Computed values

3C-SiC (No. 216), In-on-C substitution (In(C)), q = +2, spin state 2S = 3 by r²SCAN + T-matrix (remark: not checked against measurements; the defect's scattering is probably a little low; a weak resonance can come from the cell's size; leaves out scattering by the defect's spin or reorientation) → ν_res for phonon scattering 3.0 THz
cubic C (No. 227), substitutional Si impurity (Si(C)), electrically neutral by HSE06 (partly with r²SCAN force constants) + T-matrix (remark: not checked against measurements) → ν_res for phonon scattering 13 THz
β-Si3N4 (P63/m), interstitial Mg, charge +2 by PBEsol (partly with r²SCAN force constants) + T-matrix (remark: not checked against measurements; the defect's scattering is probably a little low; a weak resonance can come from the cell's size; this method makes the pure crystal's conductivity far too high; rough, as an atom is too loosely held to be harmonic) → ν_res for phonon scattering 2.9 THz
w-AlN, Ta-on-Al substitution (Ta(Al)), charge q = 0, 2S = 2 by PBEsol (partly with r²SCAN force constants) + T-matrix (remark: not checked against measurements; leaves out scattering by the defect's spin or reorientation) → ν_res for phonon scattering 3.0 THz